{"formula": "Al1 Ga1 N1 P1 (010) surface", "sg": "Cm", "case": "3.5 Å film", "xc": "HSE06@PBE", "E_vac − E_VBM [eV]": 6.4}
{"formula": "W3MoO12", "sg": "P4", "case": "Ta substituting for W (site 3 of 3), 1 in 6", "xc": "MS2", "remark": "doubtful: it includes the strain energy of another functional's geometry", "energy of substitution [eV]": -0.6}
{"formula": "CrSi", "sg": "P63/mmc", "case": "(11-20) surface, 4.2 Å film", "xc": "DFT-PBE", "net magnetization [Bohr magnetons per atom]": 1.0}
{"formula": "tetragonal tungsten silicide (001) surface", "case": "15.7 Å film", "xc": "DFT-PBEsol", "average nearest-neighbour interatomic distance [angstrom]": 2.569, "height difference between the highest and lowest nuclei in the film [angstrom]": 14.20, "minimum interatomic distance [angstrom]": 2.532}
{"formula": "orthorhombic zirconium ruthenium phosphide (010) surface", "case": "5.8 Å film", "xc": "DFT-PBEsol", "average nearest-neighbour interatomic distance [angstrom]": 2.450, "height difference between the highest and lowest nuclei in the film [angstrom]": 3.910, "minimum interatomic distance [angstrom]": 2.252}
{"formula": "Bi1 Cu1 (11-20) surface", "sg": "P6_3/mmc", "case": "11.1 Å film", "xc": "MACE-MPA-0 (machine-learned potential)", "surface energy [J m⁻²]": 0.5}
{"formula": "Al4 Co1 Cu1", "sg": "I422", "xc": "optB88-vdW", "calculated energy gap [eV]": 0.0}
{"formula": "Ba1 La1 O6 Ru1 Sr1", "sg": "R3", "xc": "MACE-MPA-0 (machine-learned potential)", "speed of sound (shear waves, polycrystal) [km/s]": 2.599, "θD from elastic constants [K]": 347.3}
{"formula": "S5 Se1 Sn3", "sg": "R3", "xc": "PBEsol+D3(BJ)", "remark": "doubtful: it includes the strain energy of another functional's geometry", "formation enthalpy [eV per atom]": -0.6}
{"formula": "Au2 Ge1 K2 Se4 (001) surface", "sg": "Fddd", "case": "11.8 Å film", "xc": "HSE06@PBE", "calculated energy gap [eV]": 2.3}
{"formula": "In1 N2 Sc1", "sg": "P4/mmm", "xc": "DFT (LDA)", "remark": "doubtful", "εs": 61}
{"formula": "Ge1 Sb2 Se4", "case": "neutral antimony monovacancy (site 2 of 2) in a sheet, 28-atom cell, from the pure elements", "xc": "rev-vdW-DF2", "E_f [eV]": 1.5}
{"formula": "B1 C15", "case": "2D sheet, far pair", "xc": "Tersoff (force field)", "binding energy Eb of the defect pair (negative for attraction) [eV]": -0.024}
{"formula": "Ag1 Al1 (0001) surface", "sg": "R-3m", "case": "9.0 Å film", "xc": "DFT-PBE", "surface energy [J m⁻²]": 0.8}
{"formula": "TaSbNbVO10", "sg": "Pm", "xc": "DFT-PBE", "formation enthalpy [eV per atom]": -2.1}
{"formula": "Ag1 Cu3 Pt2", "sg": "Amm2", "xc": "EAM (force field)", "bulk elastic modulus [GPa]": 158}